In2GaAlSb2As2 (Pm), 1 + 1 superlattice; PET-OMat-S (machine-learned potential); enthalpy of formation: -0.18 eV atom⁻¹
cubic CsGeBr3 (Pm-3m, #221); LDA (remark: doubtful: it includes the strain energy of another functional's geometry); enthalpy of formation: -1.40 eV atom⁻¹
C1 Ru3 Sc1 (Pm-3m, #221); PBEsol (remark: doubtful: it includes the strain energy of another functional's geometry); enthalpy of formation: -0.28 eV atom⁻¹
CaCdAsH (P4/mmm), 2 + 2 superlattice; PBEsol; enthalpy of formation: -0.32 eV atom⁻¹
In1 Se1, sheet; PBE+D3; enthalpy of formation: -0.48 eV atom⁻¹
Mo1 S4 Ta1 (Cm, #8); optB88-vdW (remark: doubtful: it includes the strain energy of another functional's geometry); enthalpy of formation: -1.14 eV atom⁻¹
Cd3HgS2Te2 (P3m1); LDA; enthalpy of formation: -0.40 eV atom⁻¹
MnAs (Pnma); PBEsol; enthalpy of formation: -0.33 eV atom⁻¹; vs lab value: MnAs (P63/mmc): formation enthalpy = -13.7 kcal/mol (298 K)
CoPdNi2Ge2Si2 (Pmm2), 1 + 1 superlattice; r2SCAN; enthalpy of formation: -0.24 eV atom⁻¹
Ga3AsSb2 (P3m1); PET-OMat-S (machine-learned potential); enthalpy of formation: -0.18 eV atom⁻¹
Ag2 In1 Te4 Y1 (I-4, #82), 1 + 1 superlattice; PBE (remark: doubtful: it includes the strain energy of another functional's geometry); enthalpy of formation: -0.46 eV atom⁻¹
Cd2SeTe (P3m1); MS2; enthalpy of formation: -0.47 eV atom⁻¹
Al1 Cu1 Pt2 (P4/mmm, #123); r2SCAN (remark: doubtful: it includes the strain energy of another functional's geometry); enthalpy of formation: -0.74 eV atom⁻¹
GaAlSb2 (P-4m2); PBE; enthalpy of formation: -0.16 eV atom⁻¹
As2 In3 N1 (Imm2, #44); PBEsol; enthalpy of formation: -0.04 eV atom⁻¹
C1 N1 Nb1 Ta1 (Pmm2, #25), 2 + 2 superlattice; LAK (remark: doubtful: it includes the strain energy of another functional's geometry); enthalpy of formation: -0.75 eV atom⁻¹
Al2AsP (R3m); SevenNet-l3i5 (machine-learned potential); enthalpy of formation: -0.57 eV atom⁻¹
Mo1 Si2 Ti1 (P-6m2, #187); r2SCAN; enthalpy of formation: -0.33 eV atom⁻¹
ordered Hf0.25Zr0.25Ti0.5Ge (Pmm2, #25), 1 + 1 superlattice; LDA; enthalpy of formation: -0.58 eV atom⁻¹
Mo1 Se4 V1 (P-6m2, #187); rev-vdW-DF2; enthalpy of formation: -0.70 eV atom⁻¹
N2 O1 Si1 Zr1 (Cc, #9); PBE; enthalpy of formation: -1.76 eV atom⁻¹
Ag1 Au1 Sc2 Ta2 (Cm, #8); PBEsol (remark: doubtful: it includes the strain energy of another functional's geometry); enthalpy of formation: -0.08 eV atom⁻¹
Cd1 Pb3 Se2 Te2 (P2_1/m, #11), 2 + 2 superlattice; PBEsol; enthalpy of formation: -0.42 eV atom⁻¹
ordered Cd0.25Zn0.75Se0.25S0.25Te0.5 (P3m1, #156), 1 + 1 superlattice; optB86b-vdW; enthalpy of formation: -0.49 eV atom⁻¹
CsKAl2F8 (P-4m2), 1 + 1 superlattice; r2SCAN; enthalpy of formation: -3.53 eV atom⁻¹
ordered In0.5Ga0.5P0.5Sb0.5 (P3m1, #156); PET-MAD-S 1.6 (machine-learned potential); enthalpy of formation: -0.17 eV atom⁻¹
ordered ThNBr0.5Cl0.5 (P4mm, #99), 1 + 1 superlattice; r2SCAN+SOC; enthalpy of formation: -2.36 eV atom⁻¹
In1 S1, sheet; PET-OMat-S+D3(BJ) (machine-learned potential); enthalpy of formation: -0.54 eV atom⁻¹
C2 Ge2 Nb1 Si1 Sn2 (P3m1, #156), 2 + 2 superlattice; WC (remark: doubtful: it includes the strain energy of another functional's geometry); enthalpy of formation: 0.54 eV atom⁻¹
Cu3 Te2 (P4mm, #99); r2SCAN (remark: doubtful: it includes the strain energy of another functional's geometry); enthalpy of formation: -0.05 eV atom⁻¹
Hf1 O4 Sn1 (P2_1/c, #14); PBEsol; enthalpy of formation: -2.61 eV atom⁻¹
Al4 Mn1 Ni3 (P4/mmm, #123); MACE-MPA-0 (machine-learned potential); enthalpy of formation: -0.56 eV atom⁻¹